Simulation summary

Formula	Space group	Case	Method	Remark	Result	measured
AuAlO2	R-3m	(11-20) surface plane, slab thickness = 8.7 Å	DFT (PBE)	-	electron affinity 3.8 eV	-
Al2CO	P-6m2	(11-20) surface, 5.2 Å film	DFT (PBEsol)	-	electron affinity 3.1 eV	-
PbSnSSe	R3m	(11-20) surface plane, slab thickness = 6.4 Å	DFT (PBE)	-	ionization energy 4.4 eV	-
InAlN2	P3m1	Va(In)^{0} (site 3 of 3), 36 atoms per supercell	PW91	doubtful: the moment doesn't fit the electron count, so bands are partly filled on this k-mesh	calculated gap between filled and empty levels 0.000 eV	-
LaYO3	P-3m1	(11-20) surface plane, slab thickness = 7.6 Å	DFT (PBEsol)	-	mean distance to the nearest neighbour 2.214 Å; distance between the film's outermost nuclei 6.036 Å; shortest distance between two atoms 2.102 Å	-
4H-PbI2	P63mc	sheet, 1 layer thick	DFT-LDA	-	electron effective mass 0.25 electron masses	-
In2PSb	P3m1	-	r2SCAN+D3(BJ)	-	density of states within about 0.4 eV of the Fermi level 0.038 states/eV per atom	-
rock salt LaSb	Fm-3m	(001) surface plane, slab thickness = 16.1 Å	DFT (PBE)	-	work function 4.0 eV	-
NiGa2S4	-	Mn(Ga) in a sheet, 1 out of 8	DFT (PBE)	not the ground state	substitution energy 0.5 eV	-
Si5CGe4	R3m	(11-20) surface plane, slab thickness = 7.5 Å	DFT (r2SCAN)	-	work function 5.0 eV	-
trigonal LiNbO3	-	(11-20) surface plane, slab thickness = 7.8 Å	HSE06@PBE	-	electron affinity 3.4 eV	LiNbO3 (R3c): electron affinity 1.5 eV
MnSb	-	(11-20) film, roughly 8 Å in thickness, outermost Mn sites occupied by Ti	DFT (PBEsol)	-	work function 4.2 eV	-
SnGeSeTe	Pm	sheet, 1 layer thick	HSE06@PBE	doubtful	electron affinity 3.1 eV	-
Ta2O5	Cmmm	-	MACE-MPA-0+D3(BJ) (machine-learned potential)	-	formation energy -3.0 eV per atom	Ta2O5 (phase not stated): formation enthalpy -486 kcal/mol (298 K)
HfZrN2	Pmma	-	MACE-MPA-0 (machine-learned potential)	-	formation energy -1.7 eV per atom	-
PtS2	P-3m1	sheet, thickness of 2 layers	optB88-vdW	-	ionization energy 5.7 eV	-
NbPO5	P4/nmm	-	DFT-LDA	-	calculated band gap 3.2 eV	-
NiTe2	Pa-3	Cr(Ni), 1 out of 8	DFT (PBEsol)	doubtful: the moment doesn't fit the electron count, so bands are partly filled on this k-mesh	net spin moment of the cell 3.504 μB; largest spin moment on one atom 2.480 μB	-
Y2CdP2Br2	R3m	Se substituting for Br (3-fold site), 12.5% Se	DFT (r2SCAN)	doubtful	net spin moment of the cell 0.996 μB	-
Cd2HgCl6	-	neutral Cd vacancy in a sheet, 27-atom cell	DFT (PBE)	-	height between the outermost atoms 3.608 Å; mean outward shift of the defect site's first shell of neighbours 0.269 Å; largest shift of a host atom 0.771 Å	-
Ba2SrPt3Sb3	R32	-	PET-MAD-S 1.6 (machine-learned potential)	-	bulk modulus 65 GPa	-
InGa2Al3N6	Pm	Ga(i)^{0}, 24 atoms per supercell, pure elements as reference	DFT-LDA	doubtful: it includes the strain energy of another functional's geometry	formation energy 7.7 eV	-
ZnPb2SnO5	P3m1	N(O) (site 2 of 5), 1 out of 20	rev-vdW-DF2	-	lattice constant a 3.347 Å; lattice constant c 14.62 Å; mean distance from the doped site to its 3 nearest neighbours 2.170 Å; change in volume per atom -1.644 %	-
MnAlGe	-	(100) film, roughly 10 Å in thickness, outermost Mn sites occupied by Na	DFT (PBE)	-	work function 2.2 eV	-
luzonite AlGa3As4	P-43m	-	PBE0@PBE	-	calculated band gap 2.2 eV	Ga0.75Al0.25As (alloy, F-43m): band gap 1.81 eV (film, 300 K, direct, reflectivity)
Zn6S4SeTe	P3m1	Sb substituting for Te, 1 in 4	DFT (PBEsol)	doubtful: the moment doesn't fit the electron count, so bands are partly filled on this k-mesh	net spin moment of the cell 0.556 μB; largest spin moment on one atom 0.115 μB	-
SiC	I4/mmm	B(C), (001)-oriented, in-plane biaxial strain of +2%, 1 of 16 sites doped	DFT (r2SCAN)	doubtful: it includes the strain energy of another functional's geometry	substitution energy 1.2 eV	-
delta-WN	P-6m2	(11-20) surface plane, slab thickness = 8.5 Å	PET-OMat-S (machine-learned potential)	-	surface energy 1.7 J/m²	-
TiMoAlC	P-3m1	-	DFT (PBEsol)	-	bulk modulus 173 GPa	-
Ga3Al3AsSb5	Cm	-	PET-OMat-S (machine-learned potential)	-	shear modulus (Hill average) 28.78 GPa; Young's modulus (Hill average) 71.90 GPa	-
MoWO5	Pm	-	DFT (PBEsol)	-	density of states within about 0.4 eV of the Fermi level 0.333 states/eV per atom	-
SnO2	P3221	(0001) surface plane, slab thickness = 10.6 Å	HSE06@PBE	-	calculated smallest direct gap 3.345 eV	SnO2 (P42/mnm): band gap 3.6 eV (n-type)